{"formula": "activated complex through which SiH₂ClCH₃ and AlH₃ exchange ligands in the gas phase to form SiH₃Cl and AlH₂(CH₃)", "case": "on the S = 0 spin surface", "xc": "ωB97X-D3(BJ)", "forming Al–C bond length [angstrom]": 2.12, "Mayer bond order of the developing aluminum–carbon bond": 0.53}
{"formula": "transition state of the gas-phase ligand exchange Rh(EtCp)(CO)2 + AlCl3 → RhCl(CO)2 + Al(EtCp)Cl2", "case": "singlet PES, step 1/2", "xc": "ωB97X-D3(BJ)", "separation of the aluminum and carbon atoms between which the reaction forms a bond [angstrom]": 2.08, "MBO of the Al–C bond that forms in the reaction": 0.69}
{"formula": "product complex of the gas-phase ligand exchange Al(CH3)2Cl + Al(N(CH3)2)3 → Al(N(CH3)2)(CH3)Cl + Al(N(CH3)2)2(CH3)", "case": "singlet state", "xc": "ωB97X-D3(BJ)", "separation of the aluminum and carbon atoms between which the reaction forms a bond [angstrom]": 1.96, "MBO of the Al–C bond that forms in the reaction": 1.20}
{"formula": "transition state of the gas-phase ligand exchange TaH3Cp2 + AlH3 → TaH4Cp + AlH2Cp", "case": "singlet PES, step 1/2", "xc": "ωB97X-D3(BJ)", "separation of the aluminum and carbon atoms between which the reaction forms a bond [angstrom]": 2.58, "MBO of the Al–C bond that forms in the reaction": 0.35}
{"formula": "gas-phase proton-transfer reaction Al(CH₃)₂Cl + CH₃SH → Al(CH₃S)(CH₃)Cl + CH₄", "xc": "ωB97X-D3(BJ)", "R_Al–C (reacting bond in reactant 1) [angstrom]": 1.94, "MBO of the reacting Al–C bond in reactant 1": 1.10, "q(Al) (Hirshfeld, reactant 1) [e]": 0.58, "r(H-S) for the reacting bond of reactant 2 [angstrom]": 1.34, "H-S Mayer BO (reacting bond, reactant 2)": 0.98}
{"formula": "gas-phase ligand exchange AlH(C₂H₅)₂ + AlH₃ → 2 AlH₂(C₂H₅)", "xc": "ωB97X-D3(BJ)", "R_Al–C (reacting bond in reactant 1) [angstrom]": 1.96, "MBO of the reacting Al–C bond in reactant 1": 1.03, "q(Al) (Hirshfeld, reactant 1) [e]": 0.54, "r(Al-H) for the reacting bond of reactant 2 [angstrom]": 1.59, "Al-H Mayer BO (reacting bond, reactant 2)": 0.95, "Hirshfeld charge at the Al center of the second reactant [e]": 0.49}